Calculated properties

r2SCAN predicts that an In atom (neighbours O at 2.07, 2.11, 2.25, 2.26, 2.27 and 2.29 Å; nearest metal Zn at 3.09 Å; 3.21 Å from the defect) at interstitial H (charge +1; as a hydroxyl; nearest metals Zn at 2.5 Å, In at 2.6 Å, Ga at 3.0 Å, In at 3.0 Å and In at 3.2 Å) in amorphous InGaZnO4 (remark: not checked against measurements; a learned potential made the glass; includes a lasting rearrangement of the glass; without the cell's charged background, about 0.2 eV higher per unit of positive charge; with the core hole its sign may differ) has an initial-state In 1s binding-energy shift (relative to its element's mean in the defect-free film) of 0.03 eV and an initial-state In 1s binding-energy shift (relative to the same atom without the defect) of -0.35 eV.